Calculated properties

Task: estimate the r2SCAN result for C in an interstitial site at the Si-terminated 3C-SiC(111)/Si-terminated CoSi2(111) coincidence boundary (most stable interstitial site, one solute atom per 1.10 nm², matched at 9:13 surface cells, rotated by 13.9°, SiC strained by 1.5% and 1.5%) (remark: not checked against measurements; an idealized interface, with no sites tried inside the SiC; it's nearly two separate defects in one place).
Answer: segregation energy from its most stable form, which pushes one Co off its site into an interstice, in bulk CoSi2 (negative if bound) -2.00 eV

Task: estimate the HISS result for P substituting for O (P_O) in beta-Ga2O3 (space group C2/m) (on the O site with 4 Ga neighbours at a mean 2.01 Å, net spin 1 μB at charge +4 and 0 μB at charge +3) (remark: it has rearranged away from the named sites; one charge is never the lowest (negative U); the same atoms are lower as another defect; an unsure charge correction; such values missed their lab check).
Answer: vertical luminescence energy for conduction-band electron capture, initial defect charge +4 1.21 eV and Franck-Condon photoionization energy for electron release from charge +3 4.68 eV

Task: estimate the PBEsol result for interphase-boundary diffusion of Ti along coincidence-matched Mo(110)/Ta-terminated WC-prototype TaN(0001) (matched at 15:14 surface cells, rotated by 0.4°, TaN strained by 1.4% and -0.7%) (remark: the same calculation in r2SCAN missed its lab check; an idealized interface).
Answer: segregation energy referenced to the solute's lowest-energy site in bulk Mo (negative values favor segregation) 0.11 eV

Q: What does LAK on r2SCAN geometries give for a Zn atom (bonded to 5 O; 2.86 Å from the defect) at an O vacancy with one H 2.7 Å away (charge -1; as H on metal; the missing O was bonded to 1 In and 2 Zn; the metals nearest to the vacant site are Zn at 1.2 Å, Zn at 1.8 Å, In at 2.3 Å, Ga at 2.9 Å and Ga at 2.9 Å) in amorphous InGaZnO4 (remark: such values missed their lab check; a learned potential made the glass; metals trap two of the electrons, and in HSE06 such forms are almost never as stable as charge +1)?
A: The QCC C_Q for Zn-67 is -14.3 MHz.

Task: estimate the rev-vdW-DF2 result for XeF2 adsorbed on the clean Ta(110) surface (coverage 0.81 per nm², reacted: split into Xe (unbound) and 2 × F (on Ta), 2 Xe-F bonds opened) (remark: the same calculation in r2SCAN+rVV10 missed its lab check).
Answer: adsorption energy with surface reaction, referenced to the gas-phase molecule (exothermic negative) -7.89 eV

Q: What does RPBE//rev-vdW-DF2 give for the reaction Co(acac)2* → Co(CH3C(O)CC(CH3)O)(acac)* + H* on Co/Si-terminated CoSi2(110) (acac: acetylacetonate) (remark: this method puts whole depositions too far uphill)?
A: The ΔrE for separately adsorbed species is 0.32 eV.

Task: estimate the PBE0-D4//rev-vdW-DF2 result for solid C2F6Te2 (SMILES FC(F)(F)[Te][Te]C(F)(F)F) (molecular crystal, space group P21/c, 4 formula units per primitive cell) (remark: the same calculation in rev-vdW-DF2 missed its lab check on differences between like compounds).
Answer: static-lattice sublimation energy 70.3 kJ/mol, heat of sublimation at 298 K 65.8 kJ/mol and D4 contribution to ΔE_sub (static) 71.4 kJ/mol

Q: What does HSE06 on r2SCAN geometries give for an O atom (bonded to 4 Zn at 1.97 to 2.05 Å) in amorphous In-Zn-O with In:Zn = 1:5 (defect-free, quenched sample 5) (remark: such values missed their lab check; a learned potential made the glass)?
A: The electric quadrupole coupling constant C_Q of the O-17 nucleus is 4.54 MHz.

Q: What does r2SCAN+rVV10 give for free-standing wz-ZnO(10-10) (bulk space group P6_3mc, thickness of 6 cation layers) (2×1 cell, bare, doped with 1 Be for Zn per 34 Å² cell, dopants in the second cation layer) (remark: not checked against measurements)?
A: The average effective coordination number of Be is 4.0, the mean Be bond distance is 1.692 Å, the average Bader charge of Be is 1.74 e and the mean bond-vector change far from the dopant atoms is 0.01 Å.

Q: What does r2SCAN+rVV10 give for Nb substituting for Bi (Nb_Bi) in paraguanajuatite (Bi2Se3) (remark: the spin is unsure)?
A: The unpaired-spin count for q = +2 is 0.0, the unpaired-spin count for q = +1 is 1 and the on-site magnetic moment of Nb in the +1 charge state, integrated over the PAW sphere is 0.75 Bohr magnetons.

Q: What does r2SCAN+rVV10 give for Ta_5 on clean rutile TiO2(110) (remark: depends on the slab's thickness; this method missed its lab check; reactions weren't searched for, so a lower one may exist)?
A: The energy of the configuration with broken surface bonds relative to the lowest-energy intact one is -1.04 eV.

Task: estimate the PBEsol result for the band of the umbrella of CH3 bonded to N (2 modes per cell) at the reacting site before the step O-H* + (O)2Hf(NEtMe)2* → (O)3Hf(NEtMe)* + HNEtMe (earlier: Hf(NEtMe)4 binds at O-H and loses NEtMe as HNEtMe, then the grafted group loses NEtMe as HNEtMe to another O-H) on amorphous SiO2 with 4.1 OH/nm² (1.5 nm² cell) (remark: not checked against measurements; one small patch, and a learned potential made the glass; rough, from few k-points).
Answer: IR intensity per cell summed over both in-plane directions 9.5 km/mol